First-principles data

crystal & space group & case & theory & remark & result \\
\hline
Fe$_3$Co$_5$ (11$\bar{2}$0) surface & P3m1 & 4.9 Å slab & PBEsol & doubtful: the cells may differ in a second way, such as a distortion that only some of them made, so their differences needn't come from the stated change & density of states within about 0.2 eV of the Fermi level 1.050 states/eV per atom; spin polarisation near the Fermi level -69.22 %; largest spin moment on one atom 2.922 μB \\
HfAuCuIn & - & film with its surfaces parallel to the (110) planes, around 9 angstroms thick, outermost copper swapped out for zinc & vdW-DF3-opt1 & - & density of states within about 0.2 eV of the Fermi level 0.341 states/eV per atom \\
Y3N2 & R-3m & (11-20) surface, 6.9 Å film & HSE06 & - & density of states within about 0.2 eV of the Fermi level 0.512 states/eV per atom \\
NbMo4 & I4/m & (100) surface, 7.1 Å film & HSE06 & - & density of states within about 0.2 eV of the Fermi level 0.764 states/eV per atom \\
ZrTa$_2$C$_3$ & I4/mmm & - & PBEsol & - & density of states within about 0.2 eV of the Fermi level 0.298 states/eV per atom \\
YGe$_3$ (100) surface & Cmcm & 10.0 Å slab & LDA & - & density of states within about 0.2 eV of the Fermi level 0.624 states/eV per atom \\
HfNbPd (100) surface & P4/nmm & 6.8 Å slab & HSE06 & - & density of states within about 0.2 eV of the Fermi level 0.707 states/eV per atom \\
RhCo$_3$ & P4/mmm & - & r²SCAN & - & density of states within about 0.2 eV of the Fermi level 0.812 states/eV per atom; mean Fermi velocity 4.216 10⁵ m/s; spin polarisation near the Fermi level -55.77 %; largest spin moment on one atom 1.975 μB \\
Ru$_5$Pt$_4$ (001) surface & I4/mmm & 3.8 Å slab & PBEsol & - & density of states within about 0.2 eV of the Fermi level 1.257 states/eV per atom \\
CsCl-type LuCd & Pm-3m & (110) surface, 10.2 Å film & r2SCAN+SOC & - & density of states within about 0.2 eV of the Fermi level 1.009 states/eV per atom \\
RhZn2Ga & P63/mmc & (0001) surface, 7.9 Å film & PBEsol & doubtful & density of states within about 0.2 eV of the Fermi level 0.435 states/eV per atom \\
1T-CrTe2 & P-3m1 & - & rev-vdW-DF2 & - & density of states within about 0.2 eV of the Fermi level 0.516 states/eV per atom; mean Fermi velocity 5.150 10⁵ m/s; spin polarisation near the Fermi level 48.74 %; largest spin moment on one atom 2.663 μB \\
MgPt5Zn4 & P4/mmm & - & SCAN+rVV10 & - & density of states within about 0.2 eV of the Fermi level 0.204 states/eV per atom \\
MoPt5Cu4 & P4/mmm & (110) surface, 5.8 Å film & PBEsol & - & density of states within about 0.2 eV of the Fermi level 0.902 states/eV per atom \\
Pd$_2$Ag$_7$ (0001) surface & P$\bar{3}$1m & 13.9 Å slab & r2SCAN+SOC & doubtful & density of states within about 0.2 eV of the Fermi level 0.259 states/eV per atom \\
CuInSn$_2$ & P4/mmm & - & r²SCAN & - & density of states within about 0.2 eV of the Fermi level 0.415 states/eV per atom \\
Pd$_2$Au$_3$CuSn$_6$ (10$\bar{1}$0) surface & P$\bar{3}$m1 & 3.6 Å slab & HSE06 & - & density of states within about 0.2 eV of the Fermi level 0.502 states/eV per atom \\
Ti$_6$ZnTe$_2$ (10$\bar{1}$0) surface & P$\bar{6}$2m & 18.3 Å slab & HSE06 & - & density of states within about 0.2 eV of the Fermi level 0.497 states/eV per atom \\
TaMn$_2$Si (110) surface & Fm$\bar{3}$m & 4.1 Å slab & r²SCAN & - & density of states within about 0.2 eV of the Fermi level 0.787 states/eV per atom; spin polarisation near the Fermi level 9.77 %; largest spin moment on one atom 2.561 μB \\
Sc$_6$RuGa$_2$ (10$\bar{1}$0) surface & P$\bar{6}$2m & 19.8 Å slab & r²SCAN & - & density of states within about 0.2 eV of the Fermi level 1.101 states/eV per atom \\
MgRuCoSi (110) surface & F$\bar{4}$3m & 8.2 Å slab & vdW-DF-cx & - & density of states within about 0.2 eV of the Fermi level 0.977 states/eV per atom \\
ScMnGe (001) surface & P4/nmm & 6.7 Å slab & PBEsol+SOC & - & density of states within about 0.2 eV of the Fermi level 0.329 states/eV per atom; largest spin moment on one atom 1.989 μB; largest orbital moment on one atom, in size 0.016 μB \\
Ir$_2$CoZn (11$\bar{2}$0) surface & R3m & 8.1 Å slab & PBEsol & - & density of states within about 0.2 eV of the Fermi level 1.088 states/eV per atom; spin polarisation near the Fermi level -18.61 %; largest spin moment on one atom 1.808 μB \\
TaVB$_4$ (11$\bar{2}$0) surface & P6/mmm & 6.1 Å slab & r2SCAN+D3(BJ)-ATM+SOC & - & density of states within about 0.2 eV of the Fermi level 0.222 states/eV per atom \\